Relaxed structures from a DFT study of these cases, among others:
- a bilayer of GaSe-type GaInS2 (S-Ga-In-S from the bottom) on HfSe2 in AbC AbbA stacking; sites lettered from the bottom, anions in capitals, strained to a common lattice
- a bilayer of GaSe-type GaInS2 (S-Ga-In-S from the bottom) on HfSe2 in AbC BccB stacking; sites lettered from the bottom, anions in capitals, strained to a common lattice
- a bilayer of GaSe-type GaInS2 (S-Ga-In-S from the bottom) on HfSe2 midway between AbC AbbA and AbC BccB stacking; sites lettered from the bottom, anions in capitals, strained to a common lattice
- a bilayer of GaSe-type GaInS2 (S-Ga-In-S from the bottom) on HfSe2 in AbC CaaC stacking; sites lettered from the bottom, anions in capitals, strained to a common lattice
- a bilayer of GaSe-type GaInS2 (S-Ga-In-S from the bottom) on HfSe2 sliding from AbC AbbA to AbC BccB stacking; sites lettered from the bottom, anions in capitals, strained to a common lattice
- a bilayer of GaSe-type GaInS2 (S-Ga-In-S from the bottom) on HfSe2 with its upper layer shifted 1/6 of the cell's long diagonal from AbC CaaC stacking; sites lettered from the bottom, anions in capitals, strained to a common lattice
- a bilayer of GaSe-type GaInS2 (S-Ga-In-S from the bottom) on HfSe2 with its upper layer shifted 5/12 of the cell's long diagonal from AbC CaaC stacking; sites lettered from the bottom, anions in capitals, strained to a common lattice
- a bilayer of GaSe-type GaInS2 (S-Ga-In-S from the bottom) on HfSe2 with its upper layer shifted 7/12 of the cell's long diagonal from AbC CaaC stacking; sites lettered from the bottom, anions in capitals, strained to a common lattice

They can include metastable forms, forms that only their symmetry keeps from distorting, and reference structures, such as a clean host or a free molecule. Many lattices were held, and may come from another functional.

A free-standing sheet (1 Hf and 2 Se atoms), relaxed in r2SCAN+rVV10:
3
Lattice="3.2287 -1.8641 0 3.2287 1.8641 0 0 0 18" pbc="T T F"
Se 0 0 7.433
Hf 2.152 0 9
Se 4.305 0 10.567

A free-standing sheet (1 Ga, 1 In and 2 S atoms), relaxed in r2SCAN+rVV10:
4
Lattice="3.2287 -1.8641 0 3.2287 1.8641 0 0 0 19" pbc="T T F"
S 0 0 7.056
Ga 2.152 0 8.07
In 2.152 0 10.69
S 0 0 11.943

A free-standing sheet (1 Ga, 1 Hf, 1 In, 2 S and 2 Se atoms), relaxed in r2SCAN+rVV10:
7
Lattice="3.2287 -1.8641 0 3.2287 1.8641 0 0 0 26" pbc="T T F"
Se 0 0 7.092
Hf 2.152 0 8.66
Se 4.305 0 10.227
S 4.305 0 14.003
Ga 0 0 15.017
In 0 0 17.636
S 4.305 0 18.89

A free-standing sheet (1 Ga, 1 Hf, 1 In, 2 S and 2 Se atoms), relaxed in r2SCAN+rVV10 with the layers' lateral shift held:
7
Lattice="3.2287 -1.8641 0 3.2287 1.8641 0 0 0 26" pbc="T T F"
Se 0.001 0 7.239
Hf 2.155 0 8.807
Se 4.301 0 10.374
S 5.401 0 13.872
Ga 1.092 0 14.886
In 1.058 0 17.505
S 5.363 0 18.759

A free-standing sheet (1 Ga, 1 Hf, 1 In, 2 S and 2 Se atoms), relaxed in r2SCAN+rVV10:
7
Lattice="3.2287 -1.8641 0 3.2287 1.8641 0 0 0 26" pbc="T T F"
Se 0 0 7.432
Hf 2.152 0 9
Se 4.305 0 10.567
S 0 0 13.661
Ga 2.152 0 14.674
In 2.152 0 17.293
S 0 0 18.547

A free-standing sheet (1 Ga, 1 Hf, 1 In, 2 S and 2 Se atoms), relaxed in r2SCAN+rVV10 with the layers' lateral shift held:
7
Lattice="3.2287 -1.8641 0 3.2287 1.8641 0 0 0 26" pbc="T T F"
Se 6.456 0 7.393
Hf 2.152 0 8.961
Se 4.307 0 10.528
S 0.529 0 13.708
Ga 2.686 0 14.721
In 2.698 0 17.341
S 0.545 0 18.594

A free-standing sheet (1 Ga, 1 Hf, 1 In, 2 S and 2 Se atoms), relaxed in r2SCAN+rVV10 with the layers' lateral shift held:
7
Lattice="3.2287 -1.8641 0 3.2287 1.8641 0 0 0 26" pbc="T T F"
Se 6.457 0 7.347
Hf 2.153 0 8.915
Se 4.305 0 10.482
S 1.074 0 13.748
Ga 3.229 0 14.761
In 3.229 0 17.381
S 1.077 0 18.634

A free-standing sheet (1 Ga, 1 Hf, 1 In, 2 S and 2 Se atoms), relaxed in r2SCAN+rVV10 with the layers' lateral shift held:
7
Lattice="3.2287 -1.8641 0 3.2287 1.8641 0 0 0 26" pbc="T T F"
Se 0 0 7.349
Hf 2.154 0 8.916
Se 4.304 0 10.484
S 1.621 0 13.741
Ga 3.773 0 14.754
In 3.76 0 17.374
S 1.608 0 18.627

A free-standing sheet (1 Ga, 1 Hf, 1 In, 2 S and 2 Se atoms), relaxed in r2SCAN+rVV10:
7
Lattice="3.2287 -1.8641 0 3.2287 1.8641 0 0 0 26" pbc="T T F"
Se 0 0 7.359
Hf 2.152 0 8.926
Se 4.305 0 10.494
S 2.152 0 13.715
Ga 4.305 0 14.729
In 4.305 0 17.348
S 2.152 0 18.602

A free-standing sheet (1 Ga, 1 Hf, 1 In, 2 S and 2 Se atoms), relaxed in r2SCAN+rVV10 with the layers' lateral shift held:
7
Lattice="3.2287 -1.8641 0 3.2287 1.8641 0 0 0 26" pbc="T T F"
Se -0.001 0 7.228
Hf 2.15 0 8.796
Se 4.308 0 10.363
S 3.213 0 13.881
Ga 5.37 0 14.894
In 5.394 0 17.514
S 3.242 0 18.767

A free-standing sheet (1 Ga, 1 Hf, 1 In, 2 S and 2 Se atoms), relaxed in rev-vdW-DF2:
7
Lattice="3.2338 -1.867 0 3.2338 1.867 0 0 0 26" pbc="T T F"
Se 0 0 7.101
Hf 2.156 0 8.683
Se 4.312 0 10.265
S 4.312 0 13.941
Ga 0 0 14.983
In 0 0 17.617
S 4.312 0 18.896

A free-standing sheet (1 Ga, 1 Hf, 1 In, 2 S and 2 Se atoms), relaxed in rev-vdW-DF2 with the layers' lateral shift held:
7
Lattice="3.2338 -1.867 0 3.2338 1.867 0 0 0 26" pbc="T T F"
Se 0.001 0 7.24
Hf 2.159 0 8.823
Se 4.308 0 10.405
S 5.409 0 13.816
Ga 1.091 0 14.857
In 1.062 0 17.492
S 5.373 0 18.771

A free-standing sheet (1 Ga, 1 Hf, 1 In, 2 S and 2 Se atoms), relaxed in rev-vdW-DF2:
7
Lattice="3.2338 -1.867 0 3.2338 1.867 0 0 0 26" pbc="T T F"
Se 0 0 7.435
Hf 2.156 0 9.018
Se 4.312 0 10.601
S 0 0 13.602
Ga 2.156 0 14.643
In 2.156 0 17.277
S 0 0 18.557

A free-standing sheet (1 Ga, 1 Hf, 1 In, 2 S and 2 Se atoms), relaxed in rev-vdW-DF2 with the layers' lateral shift held:
7
Lattice="3.2338 -1.867 0 3.2338 1.867 0 0 0 26" pbc="T T F"
Se 6.466 0 7.393
Hf 2.156 0 8.976
Se 4.314 0 10.559
S 0.527 0 13.651
Ga 2.687 0 14.693
In 2.704 0 17.327
S 0.549 0 18.606

A free-standing sheet (1 Ga, 1 Hf, 1 In, 2 S and 2 Se atoms), relaxed in rev-vdW-DF2 with the layers' lateral shift held:
7
Lattice="3.2338 -1.867 0 3.2338 1.867 0 0 0 26" pbc="T T F"
Se 6.466 0 7.337
Hf 2.157 0 8.919
Se 4.312 0 10.501
S 1.074 0 13.699
Ga 3.233 0 14.741
In 3.236 0 17.376
S 1.08 0 18.655

A free-standing sheet (1 Ga, 1 Hf, 1 In, 2 S and 2 Se atoms), relaxed in rev-vdW-DF2 with the layers' lateral shift held:
7
Lattice="3.2338 -1.867 0 3.2338 1.867 0 0 0 26" pbc="T T F"
Se -0.001 0 7.331
Hf 2.158 0 8.913
Se 4.31 0 10.496
S 1.622 0 13.697
Ga 3.778 0 14.74
In 3.768 0 17.374
S 1.612 0 18.653

A free-standing sheet (1 Ga, 1 Hf, 1 In, 2 S and 2 Se atoms), relaxed in rev-vdW-DF2:
7
Lattice="3.2338 -1.867 0 3.2338 1.867 0 0 0 26" pbc="T T F"
Se 0 0 7.345
Hf 2.156 0 8.927
Se 4.312 0 10.509
S 2.156 0 13.669
Ga 4.312 0 14.711
In 4.312 0 17.346
S 2.156 0 18.625

A free-standing sheet (1 Ga, 1 Hf, 1 In, 2 S and 2 Se atoms), relaxed in rev-vdW-DF2 with the layers' lateral shift held:
7
Lattice="3.2338 -1.867 0 3.2338 1.867 0 0 0 26" pbc="T T F"
Se 0 0 7.222
Hf 2.152 0 8.805
Se 4.315 0 10.387
S 3.217 0 13.829
Ga 5.377 0 14.871
In 5.404 0 17.505
S 3.248 0 18.784

A free-standing sheet (1 Ga, 1 In and 2 S atoms), relaxed in optB86b-vdW:
4
Lattice="3.2269 -1.8631 0 3.2269 1.8631 0 0 0 19" pbc="T T F"
S 0 0 7.023
Ga 2.151 0 8.066
In 2.151 0 10.694
S 0 0 11.977

A free-standing sheet (1 Ga, 1 Hf, 1 In, 2 S and 2 Se atoms), relaxed in optB86b-vdW:
7
Lattice="3.2269 -1.8631 0 3.2269 1.8631 0 0 0 26" pbc="T T F"
Se 0 0 7.099
Hf 2.151 0 8.685
Se 4.303 0 10.269
S 4.303 0 13.943
Ga 0 0 14.986
In 0 0 17.615
S 4.303 0 18.898

A free-standing sheet (1 Ga, 1 Hf, 1 In, 2 S and 2 Se atoms), relaxed in optB86b-vdW with the layers' lateral shift held:
7
Lattice="3.2269 -1.8631 0 3.2269 1.8631 0 0 0 26" pbc="T T F"
Se 0.001 0 7.236
Hf 2.155 0 8.822
Se 4.299 0 10.407
S 5.398 0 13.819
Ga 1.09 0 14.862
In 1.059 0 17.492
S 5.361 0 18.774

A free-standing sheet (1 Ga, 1 Hf, 1 In, 2 S and 2 Se atoms), relaxed in optB86b-vdW:
7
Lattice="3.2269 -1.8631 0 3.2269 1.8631 0 0 0 26" pbc="T T F"
Se 0 0 7.428
Hf 2.151 0 9.014
Se 4.303 0 10.6
S 0 0 13.608
Ga 2.151 0 14.65
In 2.151 0 17.28
S 0 0 18.563

A free-standing sheet (1 Ga, 1 Hf, 1 In, 2 S and 2 Se atoms), relaxed in optB86b-vdW with the layers' lateral shift held:
7
Lattice="3.2269 -1.8631 0 3.2269 1.8631 0 0 0 26" pbc="T T F"
Se 6.452 0 7.389
Hf 2.151 0 8.975
Se 4.304 0 10.56
S 0.526 0 13.655
Ga 2.681 0 14.698
In 2.699 0 17.328
S 0.548 0 18.611

A free-standing sheet (1 Ga, 1 Hf, 1 In, 2 S and 2 Se atoms), relaxed in optB86b-vdW with the layers' lateral shift held:
7
Lattice="3.2269 -1.8631 0 3.2269 1.8631 0 0 0 26" pbc="T T F"
Se 6.453 0 7.333
Hf 2.152 0 8.919
Se 4.303 0 10.504
S 1.072 0 13.702
Ga 3.226 0 14.746
In 3.229 0 17.376
S 1.078 0 18.658

A free-standing sheet (1 Ga, 1 Hf, 1 In, 2 S and 2 Se atoms), relaxed in optB86b-vdW with the layers' lateral shift held:
7
Lattice="3.2269 -1.8631 0 3.2269 1.8631 0 0 0 26" pbc="T T F"
Se 0 0 7.329
Hf 2.153 0 8.914
Se 4.301 0 10.5
S 1.619 0 13.699
Ga 3.77 0 14.744
In 3.759 0 17.373
S 1.608 0 18.656

A free-standing sheet (1 Ga, 1 Hf, 1 In, 2 S and 2 Se atoms), relaxed in optB86b-vdW:
7
Lattice="3.2269 -1.8631 0 3.2269 1.8631 0 0 0 26" pbc="T T F"
Se 0 0 7.34
Hf 2.151 0 8.925
Se 4.303 0 10.511
S 2.151 0 13.673
Ga 4.303 0 14.717
In 4.303 0 17.347
S 2.151 0 18.629

A free-standing sheet (1 Ga, 1 Hf, 1 In, 2 S and 2 Se atoms), relaxed in optB86b-vdW with the layers' lateral shift held:
7
Lattice="3.2269 -1.8631 0 3.2269 1.8631 0 0 0 26" pbc="T T F"
Se 0 0 7.221
Hf 2.148 0 8.806
Se 4.306 0 10.391
S 3.21 0 13.831
Ga 5.365 0 14.875
In 5.394 0 17.504
S 3.242 0 18.786

A free-standing sheet (1 Hf and 2 Se atoms), relaxed in LDA:
3
Lattice="3.1758 -1.8335 0 3.1758 1.8335 0 0 0 18" pbc="T T F"
Se 0 0 7.431
Hf 2.117 0 9
Se 4.234 0 10.569

A free-standing sheet (1 Ga, 1 In and 2 S atoms), relaxed in LDA:
4
Lattice="3.1758 -1.8335 0 3.1758 1.8335 0 0 0 19" pbc="T T F"
S 0 0 7.063
Ga 2.117 0 8.088
In 2.117 0 10.67
S 0 0 11.936

A free-standing sheet (1 Ga, 1 Hf, 1 In, 2 S and 2 Se atoms), relaxed in LDA:
7
Lattice="3.1758 -1.8335 0 3.1758 1.8335 0 0 0 26" pbc="T T F"
Se 0 0 7.195
Hf 2.117 0 8.765
Se 4.234 0 10.334
S 4.234 0 13.937
Ga 0 0 14.963
In 0 0 17.546
S 4.234 0 18.812

A free-standing sheet (1 Ga, 1 Hf, 1 In, 2 S and 2 Se atoms), relaxed in LDA with the layers' lateral shift held:
7
Lattice="3.1758 -1.8335 0 3.1758 1.8335 0 0 0 26" pbc="T T F"
Se 0 0 7.344
Hf 2.12 0 8.914
Se 4.232 0 10.484
S 5.308 0 13.805
Ga 1.069 0 14.831
In 1.046 0 17.414
S 5.28 0 18.68

A free-standing sheet (1 Ga, 1 Hf, 1 In, 2 S and 2 Se atoms), relaxed in LDA:
7
Lattice="3.1758 -1.8335 0 3.1758 1.8335 0 0 0 26" pbc="T T F"
Se 0 0 7.577
Hf 2.117 0 9.147
Se 4.234 0 10.72
S 0 0 13.564
Ga 2.117 0 14.591
In 2.117 0 17.174
S 0 0 18.441

A free-standing sheet (1 Ga, 1 Hf, 1 In, 2 S and 2 Se atoms), relaxed in LDA with the layers' lateral shift held:
7
Lattice="3.1758 -1.8335 0 3.1758 1.8335 0 0 0 26" pbc="T T F"
Se 6.35 0 7.527
Hf 2.117 0 9.097
Se 4.236 0 10.669
S 0.516 0 13.619
Ga 2.638 0 14.646
In 2.657 0 17.229
S 0.54 0 18.496

A free-standing sheet (1 Ga, 1 Hf, 1 In, 2 S and 2 Se atoms), relaxed in LDA with the layers' lateral shift held:
7
Lattice="3.1758 -1.8335 0 3.1758 1.8335 0 0 0 26" pbc="T T F"
Se 6.35 0 7.461
Hf 2.118 0 9.031
Se 4.235 0 10.603
S 1.055 0 13.674
Ga 3.175 0 14.701
In 3.178 0 17.284
S 1.061 0 18.551

A free-standing sheet (1 Ga, 1 Hf, 1 In, 2 S and 2 Se atoms), relaxed in LDA with the layers' lateral shift held:
7
Lattice="3.1758 -1.8335 0 3.1758 1.8335 0 0 0 26" pbc="T T F"
Se 6.351 0 7.454
Hf 2.119 0 9.023
Se 4.233 0 10.594
S 1.591 0 13.674
Ga 3.709 0 14.702
In 3.701 0 17.284
S 1.584 0 18.551

A free-standing sheet (1 Ga, 1 Hf, 1 In, 2 S and 2 Se atoms), relaxed in LDA:
7
Lattice="3.1758 -1.8335 0 3.1758 1.8335 0 0 0 26" pbc="T T F"
Se 0 0 7.462
Hf 2.117 0 9.031
Se 4.234 0 10.603
S 2.117 0 13.651
Ga 4.234 0 14.678
In 4.234 0 17.261
S 2.117 0 18.527

A free-standing sheet (1 Ga, 1 Hf, 1 In, 2 S and 2 Se atoms), relaxed in LDA with the layers' lateral shift held:
7
Lattice="3.1758 -1.8335 0 3.1758 1.8335 0 0 0 26" pbc="T T F"
Se 0.001 0 7.327
Hf 2.114 0 8.897
Se 4.237 0 10.467
S 3.164 0 13.818
Ga 5.283 0 14.844
In 5.304 0 17.427
S 3.187 0 18.693

A free-standing sheet (1 Ga, 1 Hf, 1 In, 2 S and 2 Se atoms), relaxed in r2SCAN+rVV10 with the layers' lateral shift held:
7
Lattice="3.2287 -1.8641 0 3.2287 1.8641 0 0 0 26" pbc="T T F"
Se 3.228 1.863 7.299
Hf 2.153 -0.002 8.867
Se 4.305 0.004 10.434
S 1.073 0.448 13.8
Ga 3.226 0.453 14.814
In 3.231 0.482 17.433
S 1.079 0.482 18.687
